Simulation summary

Formula  Space group  Functional  Result
orthorhombic Th3NaPSe5  Pmn2_1, orthorhombic  DFT-HSE06  theoretical least direct gap 0.62 eV
tetragonal Au2KAs  I4_1/amd, tetragonal  r2SCAN+rVV10  volume 31 Å³ per atom